First-principles data

Q: What does r2SCAN give for SnAgMg$_6$ [P4/mmm, tetragonal]?
A: The mean Bader charge (Mg) is 1.19 e, the mean Bader charge (Ag) is -3.87 e and the mean Bader charge (Sn) is -3.27 e.

Task: estimate the r2SCAN result for Ti8V2Co [C2/m].
Answer: mean Bader charge (Ti) 0.49 e, mean Bader charge (V) -0.80 e and mean Bader charge (Co) -2.31 e

Task: estimate the r2SCAN+U result for CuSeO4 [C2/c].
Answer: mean Bader charge (Cu) 1.30 e, mean Bader charge (Se) 2.97 e and mean Bader charge (O) -1.07 e

Q: What does r2SCAN give for Ga$_8$Pd$_2$Ni$_3$ [Cmmm, orthorhombic]?
A: The mean Bader charge (Ni) is -0.47 e, the mean Bader charge (Pd) is -0.86 e and the mean Bader charge (Ga) is 0.39 e.

Q: What does r2SCAN give for GaMnY [Pnma, orthorhombic]?
A: The mean Bader charge (Y) is 1.58 e, the mean Bader charge (Mn) is -0.04 e and the mean Bader charge (Ga) is -1.53 e.

Q: What does r2SCAN give for Ni$_2$Sr$_3$Ge$_4$ [C2/m, monoclinic]?
A: The mean Bader charge (Sr) is 1.39 e, the mean Bader charge (Ni) is -0.59 e and the mean Bader charge (Ge) is -0.75 e.

Task: estimate the r2SCAN+U result for EuAmZrTiO6 [F-43m].
Answer: mean Bader charge (Eu) 1.65 e, mean Bader charge (Am) 1.67 e, mean Bader charge (Zr) 2.59 e, mean Bader charge (Ti) 2.35 e and mean Bader charge (O) -1.38 e

Q: What does r2SCAN give for PtNi$_2$Fe [I-4m2, tetragonal]?
A: The mean Bader charge (Fe) is 0.73 e, the mean Bader charge (Ni) is 0.09 e and the mean Bader charge (Pt) is -0.91 e.

Task: estimate the r2SCAN+U result for FeTi(PO4)2 [P21/m].
Answer: mean Bader charge (Fe) 1.57 e, mean Bader charge (Ti) 2.44 e, mean Bader charge (P) 3.88 e and mean Bader charge (O) -1.47 e

Q: What does r2SCAN+U give for CuCsBrF$_2$ [Cmcm, orthorhombic]?
A: The mean Bader charge (Cs) is 0.91 e, the mean Bader charge (Cu) is 1.21 e, the mean Bader charge (Br) is -0.59 e and the mean Bader charge (F) is -0.77 e.

Q: What does r2SCAN give for MnNi$_2$Se$_4$ [C2/m, monoclinic]?
A: The mean Bader charge (Ni) is 0.57 e, the mean Bader charge (Mn) is 1.12 e and the mean Bader charge (Se) is -0.57 e.

Task: estimate the r2SCAN+rVV10 result for Ba8As5Br [I-4].
Answer: mean Bader charge (Ba) 1.27 e, mean Bader charge (As) -1.86 e and mean Bader charge (Br) -0.87 e

Q: What does r2SCAN give for Y2IrPtSi4 [Amm2]?
A: The mean Bader charge (Y) is 1.76 e, the mean Bader charge (Ir) is -2.62 e, the mean Bader charge (Pt) is -2.36 e and the mean Bader charge (Si) is 0.37 e.

Q: What does r2SCAN give for Ca2YS3 [Immm]?
A: The mean Bader charge (Ca) is 1.45 e, the mean Bader charge (Y) is 1.86 e and the mean Bader charge (S) is -1.59 e.

Task: estimate the r2SCAN result for In$_3$Mg [P4/mmm, tetragonal].
Answer: mean Bader charge (Mg) 1.39 e and mean Bader charge (In) -0.46 e

Task: estimate the r2SCAN result for Pd$_6$Y$_2$B [Fm-3m, cubic].
Answer: mean Bader charge (Y) 1.80 e, mean Bader charge (Pd) -0.62 e and mean Bader charge (B) 0.14 e

Q: What does r2SCAN give for monoclinic BaCO$_3$ [P2$_1$/m, monoclinic]?
A: The mean Bader charge (Ba) is 1.69 e, the mean Bader charge (C) is 2.33 e and the mean Bader charge (O) is -1.34 e.

Task: estimate the r2SCAN result for Ba2Zn2B6O13 [P-1].
Answer: mean Bader charge (Ba) 1.69 e, mean Bader charge (Zn) 1.34 e, mean Bader charge (B) 2.42 e and mean Bader charge (O) -1.58 e

Q: What does r2SCAN+U give for CaMnO8P2 [P-3]?
A: The mean Bader charge (Ca) is 1.71 e, the mean Bader charge (Mn) is 2.14 e, the mean Bader charge (P) is 3.88 e and the mean Bader charge (O) is -1.45 e.

Task: estimate the r2SCAN result for GaAu$_2$Ca$_2$ [C2/m, monoclinic].
Answer: mean Bader charge (Ca) 1.41 e, mean Bader charge (Au) -1.43 e and mean Bader charge (Ga) 0.03 e

Task: estimate the r2SCAN result for β-RbSiH$_3$.
Answer: mean Bader charge (Rb) 0.83 e, mean Bader charge (Si) 1.36 e and mean Bader charge (H) -0.73 e

Q: What does r2SCAN give for MnTl$_3$K$_4$O$_8$ [C2/m, monoclinic]?
A: The mean Bader charge (K) is 0.82 e, the mean Bader charge (Tl) is 1.49 e, the mean Bader charge (Mn) is 1.78 e and the mean Bader charge (O) is -1.19 e.

Task: estimate the r2SCAN result for Cu$_2$RhZr [I-4m2, tetragonal].
Answer: mean Bader charge (Zr) 1.62 e, mean Bader charge (Rh) -0.97 e and mean Bader charge (Cu) -0.32 e

Task: estimate the r2SCAN+rVV10 result for OsLa$_6$SrI$_{12}$ [R-3, rhombohedral].
Answer: mean Bader charge (Sr) 1.53 e, mean Bader charge (La) 1.58 e, mean Bader charge (Os) -2.58 e and mean Bader charge (I) -0.70 e

Task: estimate the r2SCAN result for Ga$_5$CuPtLa [Imm2, orthorhombic].
Answer: mean Bader charge (La) 1.55 e, mean Bader charge (Pt) -1.47 e, mean Bader charge (Cu) -0.51 e and mean Bader charge (Ga) 0.09 e

Task: estimate the r2SCAN+rVV10 result for KLiCeSe3 [P21/m].
Answer: mean Bader charge (K) 0.83 e, mean Bader charge (Li) 0.87 e, mean Bader charge (Ce) 1.85 e and mean Bader charge (Se) -1.18 e

Task: estimate the r2SCAN result for Fe$_2$MnB$_4$ [Immm, orthorhombic].
Answer: mean Bader charge (Mn) 0.96 e, mean Bader charge (Fe) 0.55 e and mean Bader charge (B) -0.51 e

Q: What does r2SCAN+rVV10 give for TcHg$_2$I$_8$ [C2/m, monoclinic]?
A: The mean Bader charge (Hg) is 0.44 e, the mean Bader charge (Tc) is 1.00 e and the mean Bader charge (I) is -0.23 e.

Task: estimate the r2SCAN result for Cu4FeSe4 [I-42m].
Answer: mean Bader charge (Cu) 0.44 e, mean Bader charge (Fe) 0.93 e and mean Bader charge (Se) -0.67 e

Q: What does r2SCAN+U give for PaNiZn$_2$O$_6$ [C2/c, monoclinic]?
A: The mean Bader charge (Zn) is 1.34 e, the mean Bader charge (Ni) is 1.45 e, the mean Bader charge (Pa) is 2.98 e and the mean Bader charge (O) is -1.18 e.

Task: estimate the r2SCAN+rVV10 result for NpTe$_3$ [Cmcm, orthorhombic].
Answer: mean Bader charge (Np) 1.60 e and mean Bader charge (Te) -0.53 e

Q: What does r2SCAN give for W3Mo [R-3m]?
A: The mean Bader charge (W) is -0.05 e and the mean Bader charge (Mo) is 0.16 e.